DFT results

| Compound | Case | Theory | Remark | Result |
|---|---|---|---|---|
| HCl* on Cl-precovered Ru(0001), 5.9 Cl nm⁻² | 1.02 nm² surface supercell | optB88-vdW//rev-vdW-DF2 | the same calculation in rev-vdW-DF2 missed its lab check on clean surfaces | E_ads (negative if bound) -0.62 eV |
| Ni(dmap)2 adsorbed on Ni/Si-terminated NiSi(111) precovered with 2.6 N(CH3)2 per nm² | 1.54 nm² cell, dmap: 1-dimethylamino-2-propoxide | rev-vdW-DF2 | this method missed its lab check on clean surfaces; the layer rearranges into a higher form than its reference, and a lower one may exist | E_ads (negative if bound) -2.59 eV |
| H2O2 adsorbed on the clean GaAs(110) surface | adsorbed without dissociation, 0.74/nm² | RPBE-D3//r2SCAN+rVV10 | the same calculation in r2SCAN+rVV10 missed its lab check; at best metastable, as a reacted form is lower in r2SCAN+rVV10 | adsorption energy E_ads (negative = exothermic) -0.66 eV |
| HBr adsorbed on GaN(10-10), with one NH2 on each top Ga and one H on each top N | coverage 1.01 per nm², intact | RPBE-D3//r2SCAN+rVV10 | not checked against measurements; at best metastable, as a reacted form is lower in r2SCAN+rVV10 | adsorption energy E_ads (negative = exothermic) -0.27 eV |
| MoO2(acac)2 adsorbed on Mo(110) precovered with 9.1 O per nm² | 1.75 nm² cell, acac: acetylacetonate | rev-vdW-DF2 | this method missed its lab check on clean surfaces | E_ads (negative if bound) -5.11 eV |
| N2H4 coadsorbed with EtCp on Rh(111) (EtCp preadsorbed at 1.9 nm⁻²) | 1.57 nm² surface supercell | optB88-vdW//rev-vdW-DF2 | the same calculation in rev-vdW-DF2 missed its lab check on clean surfaces | E_ads (negative if bound) -1.15 eV |
| SiMe4 adsorbed on hydroxylated β-Ga2O3(010), with 5.8 terminal OH and 5.8 bridging OH per nm² | adsorbed without dissociation, 0.73/nm² | rev-vdW-DF2//r2SCAN+rVV10 | not checked against measurements | adsorption energy E_ads (negative = exothermic) -0.42 eV |
| CoCp2 adsorbed on aminated monoclinic HfO2(001), with 3.8 bridging NH2 and 3.8 bridging OH per nm² | adsorbed without dissociation, 0.95/nm² | ωB97M-V//r2SCAN+rVV10 | not checked against measurements; the surface is metastable, as it has a lower form | adsorption energy E_ads (negative = exothermic) -0.74 eV |